LDA predicts that Hf2ZrCN2 in Imm2 has a density of states within about 0.2 eV of the Fermi level of 0.261 states/eV per atom. r2SCAN+rVV10 gives rutile niobium dioxide (at p = 9 GPa) a density of states within about 0.2 eV of the Fermi level of 0.428 states/eV per atom. LDA gives Sr<sub>2</sub>ZrNbO<sub>6</sub> (strontium zirconium niobium oxide) in #123 a density of states within about 0.2 eV of the Fermi level of 0.200 states/eV per atom. PBE gives Ta<sub>2</sub>SiGe in #47 (at p = 6 GPa) a density of states within about 0.2 eV of the Fermi level of 0.417 states/eV per atom and a mean Fermi velocity of 7.941 10⁵ m/s. PBEsol gives PtNiGeSi in #31 ((001) in-plane biaxial strain of +1.2%) a density of states within about 0.2 eV of the Fermi level of 0.267 states/eV per atom, an energy relative to the unstrained cell of 3.109 meV/atom and a mean in-plane stress, positive in tension of 2.946 GPa. MS2 predicts that GaGe<sub>2</sub>SbTe<sub>5</sub> in #156 has a density of states within about 0.2 eV of the Fermi level of 0.274 states/eV per atom. PBEsol predicts that rock-salt zirconium mononitride ((001) in-plane biaxial strain of -1.5%) has a density of states within about 0.2 eV of the Fermi level of 0.328 states/eV per atom and a mean Fermi velocity of 10.23 10⁵ m/s. r2SCAN+rVV10 predicts that hexagonal close-packed palladium has a density of states within about 0.2 eV of the Fermi level of 2.166 states/eV per atom and a mean Fermi velocity of 2.661 10⁵ m/s. PBE gives the Pd-Ag compound PdAg<sub>3</sub> in #139 (under uniaxial strain of -1.5% in the [001] direction) a density of states within about 0.2 eV of the Fermi level of 0.283 states/eV per atom, a mean Fermi velocity of 10.20 10⁵ m/s, an energy relative to the unstrained cell of 0.610 meV/atom and a uniaxial stress, positive in tension of -0.584 GPa. PBE gives hcp rhenium in #194 a density of states within about 0.2 eV of the Fermi level of 0.848 states/eV per atom and a mean Fermi velocity of 5.536 10⁵ m/s. LDA gives RhIrO<sub>4</sub> (rhodium iridium oxide) in #65 (under uniaxial strain of +0.8% in the [001] direction) a density of states within about 0.2 eV of the Fermi level of 0.507 states/eV per atom. RPBE gives NiAl2 in I4/mmm (+1% biaxial strain in the (001) plane) a density of states within about 0.2 eV of the Fermi level of 0.260 states/eV per atom, a mean Fermi velocity of 8.231 10⁵ m/s, an energy relative to the unstrained cell of 1.998 meV/atom and a mean in-plane stress, positive in tension of 2.021 GPa. PBE predicts that an isolated sheet of Cd<sub>4</sub>Te<sub>3</sub>Se has a density of states within about 0.2 eV of the Fermi level of 0.215 states/eV per atom. PBEsol predicts that CoAuZn2 intermetallic in P4/mmm has a density of states within about 0.2 eV of the Fermi level of 0.451 states/eV per atom, a mean Fermi velocity of 4.395 10⁵ m/s, a spin polarisation near the Fermi level of 13.97 % and a largest spin moment on one atom of 0.226 μB. PBE predicts that ThCr2Si2-type PrCo2Si2 (-0.8% equibiaxial strain in (001)) has a density of states within about 0.2 eV of the Fermi level of 1.438 states/eV per atom, a largest spin moment on one atom of 1.840 μB and a mean in-plane stress, positive in tension of -1.863 GPa. PBE predicts that HfW<sub>2</sub>N<sub>3</sub> (hafnium tungsten nitride) in #164 (at p = 8 GPa) has a density of states within about 0.2 eV of the Fermi level of 0.404 states/eV per atom.